Computed values

Crystal & Symmetry & System & Theory & Result \\
\hline
Co2PtCu & P2/m & - & PBEsol & mean density of states in a window of roughly ±0.4 eV centred on E_F 1.209 states/eV per atom; spin polarisation in the vicinity of the Fermi level -65.07 %; highest spin moment of any atom 1.780 Bohr magnetons \\
CdHg2Zn3S6 & Cm & - & PBE & directional harmonic mean hole mass ⟨1/m_h*⟩⁻¹ 0.238 m_0 \\
AlVSe4 & P2/m & - & HSE06 & highest spin moment of any atom 1.272 Bohr magnetons \\
WSiGe & P4/mmm & 1 + 1 superlattice & PBEsol & bulk modulus 217 GPa \\
FeBr2 & - & nanosheet, two layers, parallel, Br over Fe & LDA & mean density of states in a window of roughly ±0.2 eV centred on E_F 1.082 states/eV per atom; spin polarisation in the vicinity of the Fermi level -100 %; highest spin moment of any atom 3.441 Bohr magnetons \\
VS2 & - & sheet, two layers, parallel, S over V & LDA & mean density of states in a window of roughly ±0.2 eV centred on E_F 0.947 states/eV per atom; highest spin moment of any atom 0.001 Bohr magnetons \\
BaSrCa2N2Cl2 & R3m & 2 + 2 superlattice & PBE & E_f -1.45 eV atom⁻¹ \\
TaTiNb2C2 & P3m1 & 1 + 1 superlattice & PET-OMat-S (machine-learned potential) & E_f -0.57 eV atom⁻¹ \\